{"formula": "the gas-phase reaction CH3C(O)OH + SiH(NH2)3 → H2 + Si(NH2)3(OC(O)(CH3))", "case": "second reactant: a molecular model of a hydride on nitride; surface modeled: silicon nitride", "xc": "transition-state theory with Eckart tunneling on r2SCAN-D4//ωB97X-D3(BJ)", "remark": "not checked against measurements", "log10 k_HPL at 100 °C (k in cm³/molecule/s)": -23.8, "log10 k_HPL at 200 °C (k in cm³/molecule/s)": -22.1, "log10 k_HPL at 300 °C (k in cm³/molecule/s)": -21.0, "log10 k_HPL at 400 °C (k in cm³/molecule/s)": -20.2}
{"formula": "gas-phase reaction cyclo[C(CH3)(SiI3)CHCHCHCH] → MeCp + SiI3", "xc": "a collision-limit estimate on PBE0-D3(BJ) with Lindemann falloff", "remark": "not checked against measurements", "log10 of the upper limit to the rate constant in s⁻¹ at 300 °C in 100 Pa of N2": -1.9}
{"formula": "monoclinic HfO2", "sg": "P21/c", "case": "Zr on Hf's site next to interstitial O, charge +2, atom: O with 2 O at 1.47 to 1.50 Å and 2 Hf at 2.27 to 2.61 Å, part of the defect", "xc": "DFT-r2SCAN", "ground-state partial charge on oxygen from Bader analysis [e]": -0.15}
{"formula": "gas-phase dissociative electron attachment e⁻ + InMe2Br → InMe2⁻ + Br", "xc": "PBE0-D3(BJ)//ωB97X-D3(BJ)", "remark": "not checked against measurements", "thermochemical onset at 0 K [eV]": 2.63}
{"formula": "subsurface H migration toward the (0001) surface of Ru", "case": "the most weakly bound atom of an adsorbed layer of 10.5 H atoms/nm² (6 per cell), with the others left on the surface, from its most stable site 2.15 to 4.3 Å deep to that up to 2.15 Å deep", "xc": "rev-vdW-DF2", "remark": "not checked against measurements", "Ea (overall, without ZPE) [eV]": 0.64, "ΔE_ZPE (transition state minus initial state) [eV]": 0.05, "preexponential factor A at 300 °C [s⁻¹]": 9e+12}
{"formula": "Cl substituting for Ni at the coincidence interface of Si-terminated NiSi2(111) with Ti-terminated TiN(111)", "case": "one solute atom per 0.88 nm², matched at 7:12 surface cells, rotated by 10.9°, TiN strained by -2.8% and -2.8%", "xc": "DFT-r2SCAN", "remark": "this method missed its lab check; an idealized interface, with no sites tried inside the TiN; the conductor would break within itself first", "Rice-Wang strengthening energy per solute atom (positive = strengthening, negative = embrittling), solute remaining on the TiN surface [eV]": -4.01, "solute effect on work of separation, ΔW_sep per unit area, solute on the TiN cleavage surface [J/m2]": -0.73}
{"formula": "YNi4B", "sg": "#191", "case": "r2SCAN structure", "xc": "PBEsol + Boltzmann transport with a constant mean free path", "remark": "the same calculation in r2SCAN missed its lab check; a component's sign depends on the scattering that is assumed; so anisotropic that a polycrystal's value can lie far from the mean", "ordinary Hall coefficient R0 at 295 K in a weak field parallel to a (negative for electron-like carriers) [×10⁻¹⁰ m³/C]": 0.584, "low-field ordinary RH (295 K, H ∥ c) [×10⁻¹⁰ m³/C]": 0.191, "ordinary Hall coefficient R0 in the weak-field limit at 295 K, averaged over directions (negative for electron-like carriers) [×10⁻¹⁰ m³/C]": 0.453}
{"formula": "the reactant complex of the gas-phase ligand exchange ScBr3 + Al(CH3)2Cl → ScBr2Cl + Al(CH3)2Br", "case": "singlet", "xc": "ωB97M-V//ωB97X-D3(BJ)", "remark": "not checked against measurements", "relative enthalpy at 298 K (vs. separated reactants) [kJ/mol]": -125.2}
{"formula": "coherent epitaxial Pb film on Mg(0001)", "case": "3 monolayers", "xc": "r2SCAN+rVV10", "vacuum level relative to the Fermi level [eV]": 3.91, "d_min between first-ML atoms and substrate Mg [Å]": 3.24, "surface-layer spin moment per atom, magnitude, from Hirshfeld analysis [Bohr magnetons]": 0.00}
{"formula": "amorphous Al2O3 with 7.2 OH per nm²", "case": "reaction Mo(C6H6)2 → Mo(C6H6)* + C6H6 at a full inhibitor layer of acetic acid (bound by AcOH + OH* → C2H3O2* + H2O; 5.4 per nm²), less one molecule per cell,, 1.11 nm² cell", "xc": "r2SCAN+rVV10", "remark": "not checked against measurements; a lower path may exist; a structure isn't fully relaxed; an unconfirmed saddle; one patch of a glass that a learned potential made; the reference layer relaxed to a lower form; the slab has a lower form", "energy of the transition state with respect to the separated reactants [eV]": 0.93, "shift of the transition-state energy by the inhibitor, inhibited less uninhibited surface, each at its best site [eV]": 0.02}
{"formula": "one Ti atom on free-standing monolayer 1H-WS2 with a vacancy of one W and all its six S neighbours", "case": "where it lands, in a periodic sheet of 74 atoms", "xc": "HSE06+rVV10 on r2SCAN+rVV10 geometries", "HOMO energy relative to the vacuum level on the atom's side [eV]": -6.00, "LUMO level, with the atom-side vacuum level as zero [eV]": -5.33}
{"formula": "the gas-phase ion-pair formation e⁻ + LaMeCl2 → LaMeCl⁺ + Cl⁻ + e⁻", "xc": "CCSD(T)//ωB97X-D3(BJ)", "remark": "not checked against measurements", "thermochemical onset at 0 K [eV]": 7.34}
{"formula": "β-Si3N4(0001) with 6.0 NH2 and 6.0 NH per nm²", "case": "band of the antisymmetric N-H stretch of weakly hydrogen-bonded NH2 bonded to Si (3 modes per cell) at the reacting site before the step N-H* + Si(nPr)Cl3 → N-Si(nPr)Cl2* + HCl, 1.5 nm² cell", "xc": "rev-vdW-DF2", "remark": "such values missed their lab check in r2SCAN+rVV10", "intensity-weighted average harmonic wavenumber [cm⁻¹]": 3491}
{"formula": "bimolecular oxidative-addition reaction between CuCl(g) and HCl(g) producing CuHCl2(g)", "xc": "PW6B95-D3(BJ)//ωB97X-D3(BJ)", "remark": "the same calculation in ωB97M-V missed its lab check on activation energies", "enthalpic barrier at 298 K from infinitely separated reactants along the triplet reaction path [kJ/mol]": 230.8}
{"formula": "amorphous Ga-Zn oxide (Ga:Zn = 1:5)", "case": "O atom (bonded to 4 Zn; 3.38 Å from the defect) at interstitial H (charge +1; as a hydroxyl; nearest metals Zn at 2.4 Å, Zn at 2.5 Å, Zn at 2.5 Å, Zn at 2.6 Å and Zn at 2.6 Å)", "xc": "DFT-r2SCAN", "remark": "not checked against measurements; a learned potential made the glass; without the cell's charged background, about 0.2 eV higher per unit of positive charge; with the core hole its sign may differ", "O 1s BE shift (initial state only) vs. mean O BE of the defect-free film [eV]": 0.15, "initial-state ΔBE(O 1s) vs. the same atom without the defect [eV]": 0.17}
{"formula": "bare Si(100) in the p(2×2) buckled-dimer reconstruction", "case": "C atom (bonded to 3 H and C; one of 2 alike) of intact adsorbed iPrOH, coverage 0.85 per nm²", "xc": "HSE06 ΔSCF on r2SCAN+rVV10 geometries", "remark": "not checked against measurements", "core-level C 1s binding-energy shift (relative to C bonded to 3 H and C in gaseous iPrOH) [eV]": -0.03}
{"formula": "indium arsenide (InAs)", "sg": "#216", "case": "Na interstitial at the (111) intrinsic stacking fault, charge +1, relative to its lowest site in the bulk on the polar fault's lower-energy side", "xc": "r2SCAN (VASP)", "remark": "not checked against measurements; uncertain by about 0.005 eV from the potential step across the fault", "relative defect energy ΔE at a site with 4 indium and 6 arsenic neighbours, 11.9 Å from the fault mid-plane on the cation-face side [eV]": 0.104, "defect site energy at a distance of 12.8 Å from the central plane of the fault in the anion-face direction (coordination: 4 In, 6 As) [eV]": 0.132}
{"formula": "gaseous Ni(O2CH)⁺", "case": "triplet, cation of: (formato)nickel", "xc": "PBE0-D3(BJ)//ωB97X-D3(BJ)", "remark": "the singlet is spin-contaminated, so the true gap may differ much", "singlet–triplet splitting ΔEST (singlet minus triplet, no ZPE) [eV]": 0.33}
{"formula": "amorphous In-Ga-Zn oxide (In:Ga:Zn = 1:2:1)", "case": "O atom (bonded to 1 In and 2 Ga; 3.47 Å from the defect) at an O vacancy (charge +2; the missing O was bonded to 1 In, 1 Ga and 1 Zn; nearest metals Zn at 2.1 Å, Ga at 2.7 Å, In at 2.9 Å, Zn at 3.4 Å and Ga at 3.5 Å)", "xc": "DFT-r2SCAN", "remark": "such values missed their lab check; a learned potential made the glass; includes a lasting rearrangement of the glass", "¹⁷O NMR quadrupolar coupling parameter C_Q [MHz]": 6.13, "asymmetry parameter of the nuclear quadrupole interaction": 0.54}
{"formula": "gas-phase dissociative electron attachment e⁻ + Se(OEt)2 → Se(OEt) + OEt⁻", "xc": "PBE0-D3(BJ)//ωB97X-D3(BJ)", "remark": "not checked against measurements", "thermochemical onset at 0 K [eV]": 0.79}
{"formula": "non-crystalline In–Ga–Zn oxide with [In]:[Ga]:[Zn] = 4:1:1", "case": "In atom (bonded to 5 O; to 6 O without the defect; 2.65 Å from the defect) at an O vacancy holding one H (charge +1; as H on metal; the missing O was bonded to 3 In and 1 Ga; nearest metals In at 2.1 Å, Ga at 2.2 Å, In at 2.3 Å, In at 2.7 Å and Zn at 3.0 Å)", "xc": "DFT-r2SCAN", "remark": "not checked against measurements; a learned potential made the glass; without the cell's charged background, about 0.2 eV higher per unit of positive charge; with the core hole its sign may differ", "In 1s BE shift (initial state only) vs. mean In BE of the defect-free film [eV]": 0.29, "initial-state ΔBE(In 1s) vs. the same atom without the defect [eV]": 0.10}
{"formula": "gaseous MoCp(CO)2(NO)⁺", "case": "doublet, cation of: dicarbonyl(cyclopentadienyl)(nitrosyl)molybdenum", "xc": "ωB97X-D3(BJ)", "net spin population on each carbon monoxide ligand by Hirshfeld partitioning": 0.14, "Hirshfeld spin population on the nitrosyl ligand": -0.21}
{"formula": "bare Mo(110) slab", "case": "reaction Ru(chd)(CO)3 → Ru(CO)3* + chd* (Ru(chd)(CO)3 = tricarbonyl(1,3-cyclohexadiene)ruthenium), 1.12 nm² cell", "xc": "optB88-vdW//r2SCAN+rVV10", "remark": "r2SCAN+rVV10 missed its lab check on barriers; from a constrained structure, not a true saddle", "surface reaction barrier starting from the adsorbed state [eV]": 0.95, "energy of the transition state with respect to the separated reactants [eV]": -3.90}
{"formula": "InGaZnO4 in the amorphous state", "case": "O atom (bonded to 4 Zn; 2.89 Å from the defect) at an O vacancy (charge 0; the missing O was bonded to 1 Ga and 2 Zn; nearest metals Zn at 1.6 Å, Ga at 1.7 Å, Zn at 1.8 Å, Zn at 2.7 Å and Zn at 3.3 Å)", "xc": "HSE06 on r2SCAN geometries", "remark": "such values missed their lab check; a learned potential made the glass", "¹⁷O NMR quadrupolar coupling parameter C_Q [MHz]": -1.50}
{"formula": "rock-salt TaC", "sg": "Fm-3m", "case": "vacancy of C", "xc": "RPBE", "remark": "not checked against measurements", "elastic dipole P, with Pij = P δij (positive for expansion of the host) [eV]": -2.6}
{"formula": "Mo/o-Hf0.5Zr0.5O2/Mo stack in short circuit ((001)-oriented Pca2_1 film, (110)-oriented metal)", "case": "8 cation planes thick, ordered alloy, at -1% biaxial strain, bcc Mo strained to fit the film, abrupt single-domain model, polarization counted from cubic fluorite, at the interface that the polarization points toward", "xc": "r2SCAN+rVV10", "remark": "not checked against measurements", "height of the first electrode layer above the film's outermost cations [Å]": 2.60, "corrugation of the electrode plane nearest the film [Å]": 0.35, "electrode Bader charge (half nearest the interface) [e/nm²]": -0.21, "mean QTAIM charge of the outermost O atoms in the film [e]": -1.26, "maximum height of the film's O atoms above its outermost cation plane [Å]": 0.90}
{"formula": "wurtzite aluminum nitride", "case": "S–vacancy defect pair (SN–VN), charge 0", "xc": "DFT-r2SCAN", "Q_Al (Bader, single atom at r = 1.4 Å from the defect centre) [e]": 1.02, "Q_Al (Bader, single atom at r = 2.3 Å from the defect centre) [e]": 1.75, "Q_Al (Bader, single atom at r = 2.4 Å from the defect centre) [e]": 1.67, "mean Bader charge on 2 N atoms at 2.7 Å from the defect centre [e]": -2.40, "Q_Al (Bader, single atom at r = 2.7 Å from the defect centre) [e]": 2.37, "Q_N (Bader, single atom at r = 2.8 Å from the defect centre) [e]": -2.41}
{"formula": "isolated Cu⁰–Sn⁰ atom pair", "case": "lowest electronic state found", "xc": "scalar-relativistic r2SCAN", "ε_HOMO(R = 1.3 Å) [eV]": -5.35, "ε_HOMO(R = 1.4 Å) [eV]": -5.08, "ε_HOMO(R = 1.5 Å) [eV]": -4.89, "ε_HOMO(R = 1.6 Å) [eV]": -4.63, "ε_HOMO(R = 1.8 Å) [eV]": -4.41, "ε_HOMO(R = 2 Å) [eV]": -4.28}
{"formula": "CH3CN adsorbed on Ni(111)", "xc": "rev-vdW-DF2", "remark": "this method missed its lab check on binding energies", "ΔG of adsorption at 200 °C and a pressure of 10 Pa, harmonic adsorbate model [eV]": -0.35, "ΔG of adsorption at 300 °C and a pressure of 10 Pa, harmonic adsorbate model [eV]": -0.10, "ΔG of adsorption at 400 °C and a pressure of 10 Pa, harmonic adsorbate model [eV]": 0.16}
{"formula": "polar orthorhombic (Pca21) HfO2 with La on 12.5% of the cation sites and compensating vacancies on 3.12% of the O sites, with the dopants clustered on neighbouring sites", "case": "stress-free, Hf28La4O62 cell, single domain, axis 1 the long one and 3 along the polarization as counted from fluorite", "xc": "DFT-PBEsol", "remark": "not checked against measurements; the polar phase is strongly distorted; uncertain, as one strain is very soft", "d31 [pm/V]": 0.9, "d32 [pm/V]": -3.2, "d15 [pm/V]": 7.5, "d24 [pm/V]": 27.4}
{"formula": "gas-phase reaction TiCl3(O2CH) → TiHCl3 + CO2", "xc": "transition-state theory on ωB97M-V//PBE0-D3(BJ)", "remark": "not checked against measurements", "log10 of the high-pressure-limit rate constant in s⁻¹ at 200 °C": -3.5, "log10 of the high-pressure-limit rate constant in s⁻¹ at 300 °C": -0.6, "log10 of the high-pressure-limit rate constant in s⁻¹ at 400 °C": 1.5}
{"formula": "(111) face of TiN with a full O adlayer, one-third H-capped, occupying the positions of the missing next N layer", "case": "F atom (bonded to Hf) of intact adsorbed HfF4, coverage 1.08 per nm²", "xc": "RPBE ΔSCF on r2SCAN+rVV10 geometries", "remark": "its lab check passed, but had no case like this; an idealized termination; the hole is probably overscreened in this small cell; a charge-transfer final state, so the main line may lie higher", "F 1s core-level binding energy relative to EF (calibrated against one experimental peak) [eV]": 685.27}